Computed values

Calculations on the dissociation of adsorbed MoH into adsorbed Mo and H on Mo(110) with optB88-vdW//rev-vdW-DF2 (remark: the same calculation in rev-vdW-DF2 missed its lab check) yield an activation barrier from the adsorbed reactant of 0.12 eV.
With rev-vdW-DF2, we obtain for the surface reaction CCHCHCH(C)O_ads → CCHCHCHO_ads + C_ads over Ru(10-11) (remark: this method missed its lab check) an activation barrier from the adsorbed reactant of 0.65 eV.